DFT results

Compound  Space group  System  Functional  Calculated band gap [eV]
Hg₄SSe₃  #38  -  HSE06  0.00
InAlPSb  #156  (112̄0) face, 6.3 Å thick layer  HISS  1.40